Simulation summary

[HISS] In7P3As4 (R3): theoretical largest energy gap near the Fermi level = 1.250 eV, theoretical E_gap (HOMO-LUMO) = 1.250 eV
[WC] Co2Fe (C2/m), (001) slab, 4.0 Å thick layer: magnetization M = 2.16 Bohr magnetons per atom
[r²SCAN] Sb3Se4, neutral Sb vacancy (site 1 of 2) in a sheet, 28-atom cell: mean density of states in a window of roughly ±0.4 eV centred on E_F = 0.188 states/eV per atom
[PET-OMAD-S (machine-learned potential)] Ga2Pt2ScCa (P-3m1): G_Hill = 30.48 GPa, Hill-averaged Young's modulus = 81.21 GPa, elastic constant C11 = 175.5 GPa, elastic constant C12 = 106.5 GPa, elastic constant C13 = 48.24 GPa, elastic constant C33 = 74.82 GPa
[HSE06] ordered Cd0.75Hg0.25Se (Amm2): directional harmonic mean hole mass ⟨1/m_h*⟩⁻¹ = 0.196 mₑ
[HSE06] TlKRb2I4 (P2/m), neutral Tl self-interstitial (Tl(i)), periodic cell with 32 atoms: largest host-atom relaxation distance = 1.576 angstrom
[r²SCAN] Zn7S3Te2Se2 (Imm2): theoretical band gap = 1.13 eV
[TASK] SnAt2 (P6_3mc), free-standing 2D crystal, 3L: conduction band minimum below the vacuum level = 3.09 eV
[HISS] TiSn4S5Se5, neutral Se vacancy (site 4 of 5) in a sheet, 30-atom cell (remark: doubtful): conduction band minimum below the vacuum level = 5.32 eV
[PBEsol] ZnPd5 (C2/m): cell volume per atom = 14.3 Å3/atom
[HSE06] Cu2Hf (P6/mmm), Au-on-Cu substitution (Au(Cu)), 1 of 24 replaced: mean density of states in a window of roughly ±0.4 eV centred on E_F = 0.404 states/eV per atom
[r²SCAN] TaLa2N3O (Immm), neutral N monovacancy (V(N)) (next to 2 Ta), periodic cell with 35 atoms (remark: doubtful): M_tot per cell = 0.109 μ_B, maximum local spin moment = 0.011 μ_B
[N12] Ga3NiPt4Sr2 (P-4m2), neutral Ga monovacancy (V(Ga)) (5-fold site), 30-atom supercell, elemental reference states (remark: doubtful: it includes the strain energy of another functional's geometry): formation energy = 1.77 eV
[PBEsol+SOC] UBC (Cmcm), neutral interstitial H atom (H(i)), 24-atom supercell, elemental reference states (remark: doubtful: it includes the strain energy of another functional's geometry): formation energy = 0.04 eV
[SevenNet-l3i5 (machine-learned potential)] RuMo4Nb5 (P4/mmm): G_Hill = 40.55 GPa, Hill-averaged Young's modulus = 114.8 GPa, elastic constant C11 = 281.1 GPa, elastic constant C12 = 208.9 GPa, elastic constant C13 = 200.4 GPa, elastic constant C33 = 272.9 GPa
[HSE06] Hf3Ge (P1), neutral Ge self-interstitial (Ge(i)), Ge-rich limit, 32-atom supercell (remark: doubtful: it includes the strain energy of another functional's geometry): formation energy = 1.14 eV
[PBEsol] Sc2Ba2Sb2P (I4/mmm), (100) slab, 12.3 Å thick layer: E_surf = 0.69 J m-2
[r2SCAN+SOC] Au3Pd (P6_3/mmc), (0001) slab, 9.4 Å thick layer (remark: doubtful): mean density of states in a window of roughly ±0.2 eV centred on E_F = 0.383 states/eV per atom
[HSE06] SnZr8, slab model of the (110) surface, ~14 Å slab cut parallel to {100} of the cubic parent structure, with Sc occupying the outermost Zr sites: theoretical band gap = 0.00 eV
[PBEsol] B6PAs3Sb2 (P3m1), Se substituting for As (site 1 of 3), 1 in 12: theoretical E_gap (HOMO-LUMO) = 0.000 eV
[MACE-MPA-0 (machine-learned potential)] RhKCs2Cl6 (Fm-3m), (110) slab, 11.2 Å thick layer: E_surf = 0.22 J m-2
[r²SCAN] NbZr3HfN5 (R3m), neutral Zr monovacancy (V(Zr)) (site 3 of 3), periodic cell with 30 atoms: mean density of states in a window of roughly ±0.4 eV centred on E_F = 0.313 states/eV per atom
[PET-OMAD-S (machine-learned potential)] Cs2KCdF6 (C2/m), neutral Cs vacancy, 30-atom cell, from the pure elements (remark: doubtful): formation energy = 5.91 eV
[HSE12s] AlPdMgBa (R3m), (11-20) slab, 6.7 Å thick layer (remark: doubtful: it includes the strain energy of another functional's geometry): E_surf = 0.72 J m-2
[HSE06] Ge2BiSb3Te8 (Cm), neutral Te monovacancy (V(Te)) (site 7 of 8), periodic cell with 42 atoms: theoretical largest energy gap near the Fermi level = 0.570 eV, theoretical E_gap (HOMO-LUMO) = 0.570 eV
[r²SCAN] Al2GaInSb4 (P-42m): mean density of states in a window of roughly ±0.4 eV centred on E_F = 0.384 states/eV per atom
[r2SCAN+rVV10] Ni3Si4 (R-3m), (11-20) surface, 9.0 Å film: mean density of states in a window of roughly ±0.2 eV centred on E_F = 0.335 states/eV per atom
[PBEsol] TaIrCu4 (F-43m), Li substituting for Cu, 1 in 16: mean density of states in a window of roughly ±0.4 eV centred on E_F = 0.341 states/eV per atom
[r²SCAN] ZnHg4CdS6 (Cm), (010) slab, 6.1 Å thick layer: E_vac − E_VBM = 5.93 eV
[rev-vdW-DF2] TaZr2S6, neutral Ta antisite on the Zr site (Ta(Zr)) in a sheet, periodic cell with 27 atoms (remark: doubtful: the cells may differ in a second way, such as a distortion that only some of them made, so their differences needn't come from the stated change): workfunction = 5.64 eV
[PBEsol] Y2Pt2Bi (P4/mbm) (remark: doubtful): mean density of states in a window of roughly ±0.2 eV centred on E_F = 0.417 states/eV per atom
[EV93] TaAu3S4 (P-43m): average electron effective mass = 0.28 mₑ